Calculated properties

At the PET-OMAD-S (machine-learned potential) level, the neutral indium vacancy (site 1 of 2) in InAl₂Sb₃ in P1 (pure-element reservoirs, 24-atom supercell) shows a formation energy E_f of 2.36 eV.

According to PBEsol, a substitutional yttrium impurity at the hafnium site in HfWO₄ in P4/mmm (1 of 4 replaced) has an a-axis lattice constant of 3.551 angstrom, a lattice parameter c of 4.905 angstrom, a ⟨d⟩ from the doped site to its 8 NNs of 2.287 angstrom and a volume change per atom of 1.548 %.

At the SevenNet-l3i5 (machine-learned potential) level, CeNi₂SiGe in I4mm shows a ΔHf of -0.75 eV atom⁻¹.

At the PBEsol level, RhCo (101̄0) in R3̄m (4.5 Å slab) shows an E_surf of 2.60 J/m2.

According to r2SCAN, a substitutional aluminum impurity at the tin site in MoSn₃S₈ in R3̄m (1 of 6 replaced) has a substitution energy of -1.43 eV.

At the PW91 level, a neutral Sc vacancy (7-fold site) in Sc2CSe in R3m (28-atom cell) shows a total spin moment per cell of 3 μB and a maximum site-projected spin moment of 1.289 μB.

At the SevenNet-l3i5 (machine-learned potential) level, the (11-20) surface of Sn3Ge2Si in P3m1 (8.6 Å film, hydrogen-capped) shows a surface energy referenced to the bulk and molecular H₂ of 0.496 J/m2.

According to PBE+D3, MgSiO₃ ilmenite (112̄0) (9.4 Å slab) has a valence band maximum below the vacuum level of 6.71 eV.

At the SCC-DFTB (tight binding) level, Ag (001) in Fm3̄m (10.1 Å slab) shows a density of states N(E) averaged over approximately EF ± 0.2 eV of 0.318 states/eV per atom.

According to PBEsol, NbW₃ (010) in Cmmm (4.5 Å slab) (remark: doubtful) has a density of states N(E) averaged over approximately EF ± 0.2 eV of 1.062 states/eV per atom.

At the PBEsol level, monoclinic Ag₂CO₃ (001) (9.8 Å slab) shows a valence band maximum below the vacuum level of 6.15 eV.

At the PBEsol level, YGaAlN₃ in Cm shows a mass density of 4.812 g/cm³, an average nearest-neighbour interatomic distance of 1.954 angstrom, an a-axis lattice constant of 12.19 angstrom, a b of 3.347 angstrom, a lattice parameter c of 7.931 angstrom and an angle β between the conventional lattice vectors a and c of 103.8 degrees.